DFT results

A substitutional silver impurity at the bismuth site (AgBi) (next to 6 Cu) in AuCu5Sn4Bi2 in P3m1, #156 (1/6 substitution) was studied in PBEsol, where its substitutional energy equals 0.40 eV. Within PET-OMat-S (machine-learned potential), a substitutional gallium impurity at the tin site (GaSn) (site 2 of 3) in ordered Sn0.3Ge0.4Si0.3 in Imm2, #44 (1/9 substitution) is found to have a substitutional energy of -0.13 eV. Within HSE06, a neutral titanium-on-aluminum antisite (TiAl) in TiNiAl2 in P4/mmm, #123 (calculated in a cell of 32 atoms) is found to have an electronic density of states near the Fermi level (within about 0.4 eV) of 0.399 states/eV per atom. The (110) facet of La2PdGa in P4/mmm, #123 (slab thickness = 5.1 Å) was studied in LDA, where its work function φ equals 2.83 eV. Within HSEsol, a (100) thin film of Fe2Co3Ni2 (film thickness ~8 Å, plane indexed on the ordered lattice, Ru replacing the outermost Fe atoms) is found to have an electronic density of states near the Fermi level (within about 0.2 eV) of 0.284 states/eV per atom, a spin polarization near the Fermi level of -33.39 % and a highest spin magnetic moment among all atomic sites of 3.217 μ_B. A (101) thin film of Cu2Al5 (ca. 8 Å thick, outermost copper exchanged for cobalt) was studied in r²SCAN, where its spin polarization near the Fermi level equals -6.02 %. Within r²SCAN, the (311) facet of metallic silver (Ag) (slab thickness = 8.6 Å) is found to have an electronic density of states near the Fermi level (within about 0.2 eV) of 0.303 states/eV per atom. Ba6IrPtAu2 in R3, #146 was studied in HSE06, where its electronic density of states near the Fermi level (within about 0.4 eV) equals 0.559 states/eV per atom. Neutral nitrogen in an interstitial position (N_i) in Ba3CaIr2O9 in P-3m1, #164 (calculated in a cell of 30 atoms) was studied in r²SCAN, where its maximum host-atom displacement Δr_max equals 0.834 Å. Within r²SCAN, the (110) facet of ScTi2Fe3 in P4/mmm, #123 (slab thickness = 12.5 Å) (remark: doubtful) is found to have an electronic density of states near the Fermi level (within about 0.2 eV) of 0.733 states/eV per atom, a spin polarization near the Fermi level of -45.35 % and a highest spin magnetic moment among all atomic sites of 2.560 μ_B. Within HSE06, a substitutional copper impurity at the gold site (CuAu) in Sr2Au2Bi in P4/mbm, #127 (1/12 substitution) is found to have an electronic density of states near the Fermi level (within about 0.4 eV) of 0.437 states/eV per atom. Cu2SiSSe2 in Cmc21, #36 was studied in r²SCAN, where its E_form equals -0.41 eV atom⁻¹. In2F3 in C2/m, #12 was studied in AM05, where its calculated VBM–CBM gap equals 0.88 eV. A substitutional aluminum impurity at the magnesium site (AlMg) in Mg4Pd3In in P4/mmm, #123 (1/16 substitution) was studied in r²SCAN, where its electronic density of states near the Fermi level (within about 0.4 eV) equals 0.321 states/eV per atom. SrPb3TiVO8 in Amm2, #38 was studied in r2SCAN-L, where its highest spin magnetic moment among all atomic sites equals 0.914 μ_B. A substitutional antimony impurity at the tin site (SbSn) (site 1 of 2) in HfSn2Pt2S10 in P3m1, #156 (1/6 substitution) was studied in optB88-vdW (remark: doubtful: it includes the strain energy of another functional's geometry), where its substitutional energy equals 0.88 eV.